Calculated properties

HfN₂W (P-6, No. 174) (ε_biax = -1.6% in the (10-10) plane) was studied in LAK, where its N(E) within ~0.4 eV of E_F equals 0.141 states/eV per atom.